Calculated properties

[DFT (r2SCAN)] amorphous Fe59Zr17Si15Ta9 (remark: a learned potential made the glass; some cells are partly ordered): specific heat capacity in the harmonic approximation at 100 K = 0.202 J/(g K), specific heat capacity in the harmonic approximation at 150 K = 0.270 J/(g K), specific heat capacity in the harmonic approximation at 200 K = 0.305 J/(g K), specific heat capacity in the harmonic approximation at 250 K = 0.325 J/(g K), specific heat capacity in the harmonic approximation at 300 K = 0.336 J/(g K), specific heat capacity in the harmonic approximation at 400 K = 0.349 J/(g K)
[r²SCAN+rVV10] glassy AlTaZrOx (Al:Ta:Zr = 78:14:8) (remark: a learned potential made the glass): specific heat capacity in the harmonic approximation at 500 K = 0.701 J/(g K), specific heat capacity in the harmonic approximation at 600 K = 0.735 J/(g K)
[r²SCAN+rVV10] amorphous Sb34As13Se53 (remark: a learned potential made the glass): specific heat capacity in the harmonic approximation at 100 K = 0.203 J/(g K), specific heat capacity in the harmonic approximation at 150 K = 0.234 J/(g K), specific heat capacity in the harmonic approximation at 200 K = 0.247 J/(g K), specific heat capacity in the harmonic approximation at 250 K = 0.254 J/(g K), specific heat capacity in the harmonic approximation at 300 K = 0.258 J/(g K), specific heat capacity in the harmonic approximation at 400 K = 0.263 J/(g K)
[r²SCAN+rVV10] glassy Si-B-Ca-O-N (cation ratio Si:B:Ca = 78:13:9, N/(N+O) = 0.1) (remark: a learned potential made the glass): specific heat capacity in the harmonic approximation at 100 K = 0.262 J/(g K), specific heat capacity in the harmonic approximation at 150 K = 0.413 J/(g K), specific heat capacity in the harmonic approximation at 200 K = 0.541 J/(g K), specific heat capacity in the harmonic approximation at 250 K = 0.650 J/(g K), specific heat capacity in the harmonic approximation at 300 K = 0.742 J/(g K), specific heat capacity in the harmonic approximation at 400 K = 0.882 J/(g K)
[r²SCAN+rVV10] amorphous Ge37Te63 (remark: a learned potential made the glass): specific heat capacity in the harmonic approximation at 500 K = 0.230 J/(g K), specific heat capacity in the harmonic approximation at 600 K = 0.231 J/(g K)
[r²SCAN+rVV10] glassy aluminum yttrium oxide (Y/(Al+Y) = 0.15) (remark: a learned potential made the glass): specific heat capacity in the harmonic approximation at 100 K = 0.212 J/(g K), specific heat capacity in the harmonic approximation at 150 K = 0.363 J/(g K), specific heat capacity in the harmonic approximation at 200 K = 0.495 J/(g K), specific heat capacity in the harmonic approximation at 250 K = 0.602 J/(g K), specific heat capacity in the harmonic approximation at 300 K = 0.687 J/(g K), specific heat capacity in the harmonic approximation at 400 K = 0.802 J/(g K)
[r²SCAN+rVV10] amorphous In52Zn36Sn12 oxide (remark: a learned potential made the glass): specific heat capacity in the harmonic approximation at 500 K = 0.454 J/(g K), specific heat capacity in the harmonic approximation at 600 K = 0.466 J/(g K)
[DFT (r2SCAN)] a-Co–Hf–Nb–Ta (66 at.% Co, 16 at.% Hf, 11 at.% Nb and 7 at.% Ta) (remark: a learned potential made the glass; some cells are partly ordered): specific heat capacity in the harmonic approximation at 100 K = 0.172 J/(g K), specific heat capacity in the harmonic approximation at 150 K = 0.219 J/(g K), specific heat capacity in the harmonic approximation at 200 K = 0.241 J/(g K), specific heat capacity in the harmonic approximation at 250 K = 0.252 J/(g K), specific heat capacity in the harmonic approximation at 300 K = 0.259 J/(g K), specific heat capacity in the harmonic approximation at 400 K = 0.266 J/(g K)
[DFT (r2SCAN)] a-Co–Fe–Al–Nb (50 at.% Co, 21 at.% Fe, 17 at.% Al and 12 at.% Nb) (remark: a learned potential made the glass; some cells are partly ordered): specific heat capacity in the harmonic approximation at 500 K = 0.424 J/(g K), specific heat capacity in the harmonic approximation at 600 K = 0.428 J/(g K)
[r²SCAN+rVV10] glassy silicon-arsenic-tellurium (50 at.% Si, 20 at.% As and 30 at.% Te) (remark: a learned potential made the glass): specific heat capacity in the harmonic approximation at 500 K = 0.354 J/(g K), specific heat capacity in the harmonic approximation at 600 K = 0.359 J/(g K)
[r²SCAN+rVV10] glassy La-Lu-O-N (cation ratio La:Lu = 77:23, N/(N+O) = 0.14) (remark: a learned potential made the glass): specific heat capacity in the harmonic approximation at 500 K = 0.333 J/(g K), specific heat capacity in the harmonic approximation at 600 K = 0.339 J/(g K)
[r²SCAN+rVV10] glassy Hf-Lu-O-N (cation ratio Hf:Lu = 70:30, N/(N+O) = 0.5) (remark: a learned potential made the glass): specific heat capacity in the harmonic approximation at 500 K = 0.279 J/(g K), specific heat capacity in the harmonic approximation at 600 K = 0.287 J/(g K)